Task: estimate the DFT-HSE06 result for interstitial-type H defect near the boundary of non-crystalline Al2O3 on non-crystalline SiO2 (2.1 Å from interface 1 in a-Al2O3, bonded to 1 O for q = +1 and to 2 Al for q = -1) (remark: one site in one model; a metastable level; its depth differs with its charge; this method missed its lab check; includes rebonding).
Answer: unrelaxed trap level (0 → +1, initial-state geometry) above the valence band top of amorphous Al2O3 -0.25 eV, lattice relaxation energy following the vertical 0 → +1 transition 5.19 eV and mass-weighted atomic displacement on charge capture or emission, ΔQ (+1/0) 7.4 amu^½ Å